According to HSE06 on r²SCAN geometries, an O atom (bonded to 3 In; 3.45 Å from the defect) at an O vacancy holding one H (charge -1; as H on metal; the missing O was bonded to 1 In and 2 Zn; nearest metals Zn at 1.9 Å, In at 2.4 Å, Zn at 2.8 Å, Ga at 3.2 Å and Ga at 3.4 Å) in low-density amorphous InGaZnO₄ (5.24 g/cm³) (remark: such values missed their lab check; a learned potential made the glass; metals trap two of the electrons, and in HSE06 such forms are almost never as stable as charge +1) has a quadrupole coupling C_Q of ¹⁷O of 5.10 MHz.